Simulation summary

Crystal; System; Theory; Remark; Result
α-cristobalite SiO2(101) surface with 4.9 single silanols/nm²; etch step (*O)3SiH + HCl(g) → (*O)2SiHCl + *OH (HCl breaking the Si-O back bond), 1.63 nm² supercell; RPBE//r²SCAN+rVV10; r2SCAN+rVV10 missed its lab check on barriers; "forward barrier from the adsorbed state 1.51 eV; transition-state energy relative to the separated reactants 1.34 eV; back-reaction barrier 0.17 eV"
Ge(100)-(2×1), with one H on each dimer atom; etch step (*Ge)2(*GeH)GeF + HF(g) → (*Ge)2GeF2 + *GeH2 (HF breaking the Ge-Ge dimer bond), 1.28 nm² cell; r²SCAN+rVV10; this method missed its lab check on barriers; "forward barrier from the adsorbed state 1.40 eV; transition-state energy relative to the separated reactants 0.91 eV; back-reaction barrier 1.57 eV"
otherwise bare Si(001)-(2×1) strained −3.0% in plane; "reaction BH2* → BH* + H* (decomposition of an adsorbed fragment; the group's H moves to a surface Si atom that is three or more bonds from its site, and its B atom bonds to a surface Si atom that is two bonds from its site) at the two atoms of one dimer (Si-BH2 and Si-H), surface cell area 2.22 nm²"; rev-vdW-DF2//r²SCAN+rVV10; "r2SCAN+rVV10 missed its lab check on barriers; a state with two lone dangling bonds may have a lower, spin-polarized form; the surface rearranged as it relaxed"; "activation energy 1.65 eV; reverse barrier height E_b,rev 1.79 eV"
β-Si3N4(0001) with 6.0 NH2 and 6.0 NH per nm²; "reaction N-H* + N-SiH2(NEt2)* → (N)2SiH2* + HNEt2 (later ligand exchange; following N-H* + SiH2(NEt2)2 → N-SiH2(NEt2)* + HNEt2; the grafted Si is bonded to one NH of the surface), 1.50 nm² cell"; ωB97M-V//r²SCAN+rVV10; r2SCAN+rVV10 missed its lab check on barriers; "activation energy 2.04 eV; energy barrier of the reverse surface reaction, from adsorbed products 1.80 eV"
H/Si0.5Ge0.5(100)-(2×1) (two H per dimer, one on each atom); reaction PCl3 → PCl2* + Cl* (opening one of the surface's Si-Ge bonds), 1.22 nm² surface unit cell; HSE06-D3(BJ)//r²SCAN+rVV10; "r2SCAN+rVV10 missed its lab check on barriers; a lower path may exist; one random arrangement of the alloy"; "activation energy E_a referenced to the adsorbed state 1.36 eV; transition-state energy relative to the separated reactants 0.87 eV"
amorphous InGaZnO4 with an areal OH density of 6.9 groups/nm²; "reaction O-H* + O-AlCl2* → (O)2AlCl* + HCl (later ligand exchange; following O-H* + AlCl3 → O-AlCl2* + HCl; the grafted Al is bonded to one O and one OH of the surface), surface cell area 1.16 nm²"; HSE06-D3(BJ)//r²SCAN+rVV10; "r2SCAN+rVV10 missed its lab check on barriers; may be largely strain; one patch of a glass that a learned potential made; the products lie above the transition state; the saddle covers only part of the step"; activation energy 1.08 eV
bare Ru(0001); "reaction C2H5O* + H2O → EtOH + OH* at a full inhibitor layer of ethanol (bound by EtOH → C2H5O* + ½ H2; 5.7 per nm²), 1.57 nm² cell"; rev-vdW-DF2//r²SCAN+rVV10; "r2SCAN+rVV10 missed its lab check on layers' densities and losses; a barrierless path may exist; includes a rearrangement of the surface"; activation energy E_a referenced to the adsorbed state 0.15 eV
a-Al2O3 slab with 7.2 surface OH per nm²; "reaction C3H7Cl2Si* + H2 → C3H8Cl2Si + H* at a full inhibitor layer of trichloro(propyl)silane (bound by Si(nPr)Cl3 + H* → SiC3H7Cl2* + HCl; 2.7 per nm²), 1.11 nm² surface unit cell"; r²SCAN+rVV10; "this method missed its lab check on layers' densities and losses; a higher saddle may lie on the way; one patch of a glass that a learned potential made; other bonds change too; the slab has a lower form"; "activation energy E_a referenced to the adsorbed state 2.09 eV; transition-state energy relative to the separated reactants 1.97 eV"
(111) surface of gold carrying 7.7 F per nm² on the terrace; etch step *AuF2 + *F → AuF3(g) (the Au is an adatom, and takes F from the terrace), surface unit cell of 1.16 nm²; RPBE//r²SCAN+rVV10; "not checked against measurements; a higher saddle may lie on the way; a lower path may exist; a structure isn't fully relaxed"; "activation energy 0.56 eV; transition-state energy relative to the adsorbed products 0.52 eV"
stepped 4H-SiC(000-1) surface with bilayer steps, H-terminated except at the reaction site; "reaction SiH3* + H* → SiH2* + H2(g) (elimination from an adsorbed fragment; the group's H leaves with the other site's H) at two neighbouring atoms of a step's edge (Si-SiH3 and Si-H), surface cell area 2.62 nm²"; RPBE//r²SCAN+rVV10; not checked against measurements; "activation energy 2.99 eV; energy barrier of the reverse surface reaction, from adsorbed products 1.82 eV"
clean Al(111) slab; etch step NF3(g) → F (on 1 Al) + NF2 (on 2 Al) (NF3 breaking its N-F bond), surface unit cell of 1.10 nm²; rev-vdW-DF2//r²SCAN+rVV10; not checked against measurements; "activation energy E_a, referenced to the adsorbed state 0.03 eV; transition-state energy relative to the separated reactants -0.08 eV; transition-state energy relative to the final state, E_TS − E_FS 3.86 eV; overall activation energy, taken as the largest climb from any state to a later one 0.03 eV"
RuAl(110) at a terrace Br density of 4.0 per nm²; etch step *AlBr + *Br → AlBr2(g) (the Al is an adatom, and takes Br from the terrace), surface unit cell of 1.00 nm²; r²SCAN+rVV10; "not checked against measurements; other bonds change too; r2SCAN+rVV10's magnetism here may be an artefact; the saddle may be that of another motion"; "activation energy 1.05 eV; transition-state energy relative to the adsorbed products 0.94 eV"
otherwise clean GaN(10-10); "reaction NH3(g) + CH3* → NH2* + CH4(g) (exchange with a surface group; the molecule's H atom bonds to the surface group's C atom, and the rest of the molecule stays on the surface) at a surface Al atom next to N, a neighbouring N bears H, 1.32 nm² cell"; ωB97M-V//r²SCAN+rVV10; not checked against measurements; "E_a (relative to the adsorbed state) 1.47 eV; transition-state energy relative to the separated reactants -0.23 eV; energy barrier of the reverse surface reaction, from adsorbed products 0.90 eV"
bare W(110); "reaction HfCp2Me2 → Hf(C5H5)2Me* + Me* (HfCp2Me2 = bis(cyclopentadienyl)dimethylhafnium) at a full inhibitor layer of butylphosphonic acid (bound by BuPO3H2 → PC4H10O3* + ½ H2; 5.4 per nm²), less one molecule per cell,, 1.48 nm² cell"; optB88-vdW//r²SCAN+rVV10; "not checked against measurements; from a constrained structure, not a true saddle; its electronic state is in doubt; the inhibitors move aside, over an unknown barrier; the reference layer relaxed to a lower form"; activation energy E_a referenced to the adsorbed state 6.19 eV
hydroxylated MgO(111), with 13.1 bridging OH per nm²; reaction O-H* + SiMe3(NMe2) → O-SiMe3* + HNMe2 (first ligand exchange), 0.91 nm² cell; RPBE//r²SCAN+rVV10; "r2SCAN+rVV10 missed its lab check on barriers; a lower path may exist; other bonds change too; the saddle covers only part of the step"; "E_a (relative to the adsorbed state) 2.25 eV; transition-state energy relative to the separated reactants 2.67 eV; energy barrier of the reverse surface reaction, from adsorbed products 2.52 eV; overall activation energy, largest rise from any state to a later one, with desorption included 2.67 eV"
clean silicon (001) 2×1 surface with one phosphorus atom in the nearest like top-layer site not bonded to the site; reaction AsH3(g) → AsH2* + H* (dissociative adsorption) at the two atoms of one dimer (bare Si and bare Si), surface cell area 2.36 nm²; rev-vdW-DF2//r²SCAN+rVV10; "r2SCAN+rVV10 missed its lab check on barriers; the adsorbed state is at another site"; E_a (relative to the adsorbed state) 0.60 eV